ZnO, Rh_Zn defect, charge +2, spin 1/2, about Cs symmetry, nucleus: Zn with 4 O at 1.94 to 2.00 Å, 3.4 Å from the atom with the most spin, mean of 2 alike by DFT-HSE06 (remark: the isotropic part lacks core polarization) => ⁶⁷Zn principal hyperfine coupling constant (smallest in magnitude) 1.04 MHz, intermediate-magnitude principal value of the ⁶⁷Zn hyperfine tensor 2.31 MHz, largest-magnitude principal value of the ⁶⁷Zn hyperfine tensor 5.74 MHz